Computed values

an isolated Cu adatom on Cu(111) with 0.25 ML of Pb substituted into the surface layer was studied in transition-state theory on PBEsol with r²SCAN+rVV10's prefactor (remark: not checked against measurements; the added element's arrangement is assumed), where its hopping rate per path in the easiest direction at 25 °C equals 4900 s⁻¹, its hopping rate per path in the easiest direction at 100 °C equals 280000 s⁻¹, its hopping rate per path in the easiest direction at 250 °C equals 2.7e+07 s⁻¹ and its hopping rate per path in the easiest direction at 400 °C equals 3.5e+08 s⁻¹.